Relaxed structures from a DFT study of the etch step XeF2(g) → F (on 1 Ga) + XeF (near the surface, with no covalent bond to it) (XeF2 breaking its Xe-F bond) on bare GaP(110)

They can include metastable forms and reference structures, such as a clean host or a free molecule. Learned potentials proposed many of the starting structures, and made any amorphous part.

A slab (F2Ga30P30Xe), relaxed in r2SCAN+rVV10 with the first 24 atoms held:
63
Lattice="11.5331 0 0 0 10.8735 0 0 0 25" pbc="T T F"
P 1.923 1.507 6
P 5.767 1.509 6
P 9.61 1.507 6
P 1.922 6.945 6.001
P 5.767 6.945 6
P 9.611 6.945 6.001
Ga 0 0.376 6.609
Ga 3.845 0.375 6.609
Ga 7.688 0.375 6.609
Ga 0 5.812 6.609
Ga 3.845 5.813 6.609
Ga 7.689 5.813 6.609
Ga 1.923 2.694 8.055
Ga 5.767 2.695 8.055
Ga 9.611 2.694 8.055
P 0 4.058 8.123
P 3.844 4.06 8.124
P 7.689 4.06 8.124
Ga 1.922 8.131 8.055
Ga 5.767 8.131 8.055
Ga 9.611 8.131 8.055
P 0 9.496 8.125
P 3.844 9.496 8.125
P 7.689 9.496 8.125
P 1.922 1.346 9.99
P 5.772 1.374 10.037
P 9.605 1.374 10.037
Ga 3.86 10.871 10.048
Ga 11.517 10.871 10.048
Ga 0.002 5.424 10.064
Ga 3.842 5.425 10.065
Ga 7.689 5.428 10.062
P 1.922 6.818 10.054
P 5.761 6.82 10.053
P 9.616 6.82 10.053
Ga 7.689 10.86 10.061
P 0.009 9.51 11.938
P 3.835 9.51 11.939
Ga 5.762 2.646 12.047
Ga 9.616 2.646 12.046
Ga 1.922 2.665 11.96
P -0.001 4.027 11.985
P 3.845 4.027 11.984
P 7.689 4.021 11.953
P 7.689 9.496 11.995
Ga 1.922 8.134 12.067
Ga 5.765 8.126 12.065
Ga 9.612 8.126 12.065
Ga 7.689 0.37 13.546
Ga 0.014 5.812 13.486
Ga 3.83 5.811 13.486
Ga 7.689 5.782 13.457
P 1.922 1.027 13.618
Ga 4.029 0.021 13.902
Ga 11.35 0.021 13.903
P 5.789 1.519 14.101
P 9.589 1.518 14.101
P 5.773 6.913 14.088
P 9.605 6.915 14.089
P 1.922 6.951 14.113
F 3.997 9.696 15.2
F 11.381 9.692 15.198
Xe 1.922 8.634 17.87

A slab (F2Ga30P30Xe), relaxed in r2SCAN+rVV10 with the first 24 atoms held:
63
Lattice="11.5331 0 0 0 10.8735 0 0 0 25" pbc="T T F"
P 1.923 1.507 6
P 5.767 1.509 6
P 9.61 1.507 6
P 1.922 6.945 6.001
P 5.767 6.945 6
P 9.611 6.945 6.001
Ga 0 0.376 6.609
Ga 3.845 0.375 6.609
Ga 7.688 0.375 6.609
Ga 0 5.812 6.609
Ga 3.845 5.813 6.609
Ga 7.689 5.813 6.609
Ga 1.923 2.694 8.055
Ga 5.767 2.695 8.055
Ga 9.611 2.694 8.055
P 0 4.058 8.123
P 3.844 4.06 8.124
P 7.689 4.06 8.124
Ga 1.922 8.131 8.055
Ga 5.767 8.131 8.055
Ga 9.611 8.131 8.055
P 0 9.496 8.125
P 3.844 9.496 8.125
P 7.689 9.496 8.125
P 1.922 1.36 10.013
P 5.768 1.372 10.035
P 9.61 1.373 10.035
P 5.77 6.816 10.046
P 9.608 6.815 10.046
Ga -0.001 5.43 10.059
Ga 3.845 5.431 10.061
Ga 7.689 5.424 10.055
P 1.922 6.82 10.053
Ga 3.852 10.864 10.056
Ga 7.689 10.861 10.062
Ga 11.525 10.864 10.056
P 7.689 4.02 11.948
P 3.848 9.505 11.948
P 11.53 9.506 11.949
Ga 5.761 2.645 12.045
Ga 9.617 2.646 12.046
Ga 1.922 2.68 11.981
P 3.848 4.038 11.977
P 11.53 4.038 11.977
Ga 5.759 8.126 12.05
P 7.689 9.497 11.993
Ga 1.922 8.144 12.061
Ga 9.618 8.126 12.051
Ga 7.689 0.374 13.549
Ga -0.001 5.812 13.484
Ga 3.847 5.812 13.484
Ga 7.689 5.777 13.456
P 1.922 1.14 13.733
Ga 3.993 0.012 13.887
Ga 11.384 0.012 13.888
P 5.772 1.497 14.081
P 9.605 1.497 14.081
P 1.922 6.934 14.091
P 5.78 6.918 14.083
P 9.598 6.918 14.083
F 3.981 9.706 15.207
F 11.396 9.706 15.208
Xe 1.923 8.587 17.855
